Simulation summary

Within DFT-r2SCAN, Zr2TaFe in P4mm is found to have a cell parameter a of 3.140 Å, a c of 7.556 Å, a density of 9.346 g cm⁻³, a mean nearest-neighbour (NN) spacing of 2.772 Å and a minimum distance between any two atoms of 2.606 Å.
Within DFT-PBEsol, L21 TiFe2Si is found to have an average volume per atom of 11 Å^3/atom.
Within DFT-HSE06, the (1 0 0) facet of La3Cu in Imm2 (5.4-Å-thick slab) (remark: doubtful: it includes the strain energy of another functional's geometry) is found to have a γ_surf of 0.9 J/m^2.
Within DFT-PBEsol, a neutral oxygen monovacancy (next to 1 Cu and 3 Ga) in CuGa5O8 in F-43m (28-atom host supercell, chemical potentials taken from the elemental phases) is found to have a defect formation energy of 3.9 eV.
Within DFT-r2SCAN, a neutral Fe-on-Mn antisite in MnFeB2 in Amm2 (24-atom cell, from the pure elements) is found to have a defect formation energy of 0.5 eV.
Pt2Ni3Cu in P4/mmm was studied in DFT-PBEsol, where its aggregate shear-wave velocity VS equals 2.568 km s⁻¹ and its Debye temperature ΘD from the average sound velocity equals 372.1 K.
Within DFT-HSE06, Y substituting for Hf in HfGeO4 in I41/a (1 in 4) (remark: doubtful: a hybrid seldom loses a moment, so this one has probably kept a false state from its start) is found to have a calculated largest energy gap near the Fermi level of 5.947 eV, a calculated energy gap between occupied and unoccupied states of 0.000 eV, a net spin magnetization integrated over the cell of 0.000 μB and a largest on-site spin moment of 0.000 μB.
Within DFT-HSE06, SrCa5O6 in C2/m is found to have a heat of formation of -2.9 eV atom⁻¹.